First-principles data

When an O atom (neighbours Zn at 1.97 Å (which has 4 O), In at 2.13 Å (6 O), Zn at 2.13 Å (4 O), In at 2.15 Å (5 O); 2.89 Å from the defect) at an O vacancy (charge +2; the missing O was bonded to 2 Ga and 1 Zn; nearest metals Zn at 2.1 Å, Ga at 2.3 Å, Ga at 2.8 Å, Zn at 3.1 Å and In at 3.1 Å) in amorphous In-Ga-Zn-O (In:Ga:Zn = 2:1:2) is calculated with HSE06 on r2SCAN geometries (remark: such values missed their lab check; a learned potential made the glass), the nuclear quadrupole coupling constant C_Q of ¹⁷O is 3.17 MHz and the electric field gradient asymmetry parameter is 0.58. When the reaction Mo(N(CH3)2)4* → Mo(CH3NCH2)(N(CH3)2)3* + H* on Mo(110) precovered with 24.0 B per nm² (1.75 nm² cell) is calculated with rev-vdW-DF2 (remark: this method missed its lab check on clean surfaces' barriers; the search may have missed a lower arrangement of the layer; the clean surface's value is doubtful; the clean surface's cell may differ in width), the change in transition-state energy from the clean surface, with both energies relative to the gas is 0.13 eV. When interstitial O in amorphous In-Ga-Zn oxide (In:Ga:Zn = 1:3:2) (at a site where it rests at charge 0 as a peroxide ion, with O bonded to Ga at 1.96 Å, Zn at 2.13 Å, and O bonded to Ga at 1.94 Å, Ga at 2.19 Å, Fermi level at the conduction band minimum, against ½O2) is calculated with r²SCAN (remark: a learned potential made the glass; not checked against measurements, and a related check on crystals missed; one site in one model), the charged-state formation energy (q = 0) is 0.48 eV and the charged-state formation energy (q = -2) is -1.30 eV. We ran optB88-vdW//r2SCAN+rVV10 on the reaction Mo(CO)6 → Mo(CO)5* + CO at a full inhibitor layer of hexanethiol (bound by HexSH + OH* → C6H13S* + H2O; 4.5 per nm²), less one molecule per cell, on amorphous Al$_{2}$O$_{3}$ with 7.2 OH/nm² (1.11 nm² cell) (remark: not checked against measurements; one patch of a glass that a learned potential made; the slab has a lower form) and found that its ΔE, separated reactants → separated products is 0.94 eV. We ran scalar-relativistic MP2 on an isolated neutral Ne–Lu atom pair (lowest electronic state found, relative to the separate atoms) (remark: not checked against measurements; less sure, as one determinant describes the pair poorly) and found that its energy relative to the separated atoms at R = 0.9 Å is 115.6 eV. We ran LAK + Landauer transport on chlorine impurity at the Σ5 (210)[001] symmetric tilt boundary in fcc copper (substituting for Cu, 1.17 solute atoms per nm²) (remark: the same calculation in r2SCAN missed its lab check on pure metals' clean boundaries; may not be converged) and found that its change in specific resistance relative to the clean grain boundary is 0.178 fΩ m², its specific resistance is 0.323 fΩ m², its 1 − T̄ (T̄ = mean electron transmission probability) is 27.2 % and its areal Landauer conductance is 0.8409 ×10¹⁵ S/m². When the reaction GeCl2(g) + Cl* → GeCl3* (insertion in a surface bond) at a surface Si atom on Cl-terminated Si(001)-(2×1) (2.36 nm² cell) is calculated with transition-state theory on HSE06-D3(BJ)//r2SCAN+rVV10 with a CCSD(T) cluster correction (remark: not checked against measurements), the base-10 logarithm of the forward reaction rate constant (s⁻¹) from the adsorbed complex at 800 °C is 6.7 and the base-10 logarithm of the forward reaction rate constant (s⁻¹) from the adsorbed complex at 1000 °C is 7.5. We ran r2SCAN + Boltzmann transport with a constant relaxation time on orthorhombic LaNiSn$_{2}$ (Cmcm, No. 63) (r2SCAN structure, axes a < c < b) (remark: this method missed its lab check on Hall coefficients for a constant mean free path) and found that its ordinary low-field Hall coefficient R$_{H}$ for B ∥ a at 295 K (negative for electrons) is 8.08 ×10⁻¹⁰ m³/C, its 295 K ordinary Hall coeff. (low field, B along b, − for electrons, + for holes) is 0.830 ×10⁻¹⁰ m³/C, its initial slope dρ_H/dB of the ordinary Hall resistivity at 295 K for B ∥ c (negative if electron-like) is 1.94 ×10⁻¹⁰ m³/C and its ordinary R$_{H}$ at 295 K (low-field limit, directional average, negative if electron-like) is 3.62 ×10⁻¹⁰ m³/C. When an ordered monolayer of the phosphonic acid C11H25O3P (R-PO(OH)2 → RPO3H* + H*, R = undecyl, H* on a surface anion) on bare monoclinic ZrO2(-111) (2.25 molecules per nm², 1 per cell) is calculated with rev-vdW-DF2 (remark: this kind of calculation missed its lab check; protons moved, so the layer isn't quite the equation's product), the height of the monolayer's topmost atom above that of the uncoated surface, excluding hydrogen atoms is 8.0 Å. When a Zn atom (bonded to 5 O; 3.95 Å from the defect) at an O vacancy holding two H (charge 0; as two H on metals; the missing O was bonded to 1 Ga and 2 Zn; nearest metals Zn at 1.8 Å, Zn at 1.9 Å, Ga at 2.4 Å, Zn at 3.3 Å and Ga at 3.3 Å) in amorphous In-Ga-Zn-O (In:Ga:Zn = 1:1:4) is calculated with HSE06 on r2SCAN geometries (remark: such values missed their lab check; a learned potential made the glass), the ⁶⁷Zn quadrupolar coupling constant C_Q is 17.2 MHz. We ran transition-state theory on r2SCAN+rVV10 on bis(ethylcyclopentadienyl)ruthenium adsorbed on 4H-SiC(0001), with one OH on each top Si atom (0.98 nm² cell) (remark: not checked against measurements; on the hexagonally stacked one of this polytype's two terraces) and found that its Arrhenius desorption activation energy of the intact molecule at 250 °C is 0.68 eV, its log10 of the desorption prefactor of the molecularly adsorbed species in s⁻¹ at 250 °C is 17.5, its log10(k$_{des}$/s⁻¹) for molecular desorption at 150 °C is 9.4, its log10(k$_{des}$/s⁻¹) for molecular desorption at 250 °C is 10.9, its log10(k$_{des}$/s⁻¹) for molecular desorption at 350 °C is 12.0 and its log10(k$_{des}$/s⁻¹) for molecular desorption at 450 °C is 12.7. We ran HSE06 on r2SCAN+rVV10 geometries on an unsupported 4-cation-layer (001) slab cleaved from ferroelectric o-HfO$_{2}$ (Pca21) (polar axis c, bare, faces named by its polarization as cut) (remark: not checked against measurements; the film left that phase as it relaxed, and what it became depends on the search; the k-mesh can miss a band edge) and found that its ionization energy at the positive polar face is 7.94 eV, its IP (P⁻ surface) is 7.94 eV, its electron affinity (positive polarization face) is 2.31 eV, its electron affinity of the negative polar surface is 2.31 eV and its computed energy band gap (counting any surface states) is 5.63 eV. We ran rev-vdW-DF2 on the reaction Ru(cymene)(chd)* → Ru(chd)* + cymene* on Ru(0001) precovered with 0.6 cymene per nm² (1.59 nm² cell, chd: 1,3-cyclohexadiene, cymene: p-cymene) (remark: this method missed its lab check on clean surfaces' barriers; the barrier may be too high, as the path starts above the reactants' lowest state) and found that its activation energy from the adsorbed reactant is 0.96 eV. When a Ga atom (bonded to 4 O at 1.84 to 1.86 Å) in InGaZnO$_{4}$ (amorphous, low density, 4.75 g/cm³) (defect-free, quenched sample 3) is calculated with LAK on r2SCAN geometries (remark: such values missed their lab check; a learned potential made the glass), the ⁷¹Ga quadrupole coupling C_Q (eQV_zz/h) is -4.2 MHz. We ran RPBE//r2SCAN+rVV10 on the reaction HF(g) → HF(surface, split or whole) on (111)-oriented bixbyite In$_{2}$O$_{3}$ hydroxylated to 3.4 bridging OH per nm² and then covered with 4.5 adsorbed HF per nm² (1.78 nm² cell) (remark: not checked against measurements; a rebuilt layer, which a real surface needn't reach) and found that its average ΔE of reaction over the coverage range from zero to the present coverage is -0.77 eV and its incremental reaction energy, averaged from 3.4 per nm² up to this coverage is -0.48 eV. When an In atom (with a share of the trapped electrons; neighbours O at 2.17, 2.18 and 2.44 Å; H at 2.10 Å; nearest metal In at 3.03 Å; 1.89 Å from the defect) at an O vacancy holding one H (charge -1; as H on metal; the missing O was bonded to 2 In and 1 Ga; nearest metals In at 1.9 Å, Ga at 2.1 Å, In at 2.3 Å, Zn at 2.7 Å and Zn at 3.2 Å) in amorphous In-Ga-Zn oxide (In:Ga:Zn = 2:1:1) is calculated with HSE06 on r2SCAN geometries (remark: such values missed their lab check, which had only other elements; a learned potential made the glass; it may ionize in a larger cell; metals trap two of the electrons, and in HSE06 such forms are almost never as stable as charge +1; the sign means little, as η is near 1), the ¹¹⁵In quadrupolar coupling constant C_Q is -274 MHz and the electric field gradient asymmetry parameter is 0.99.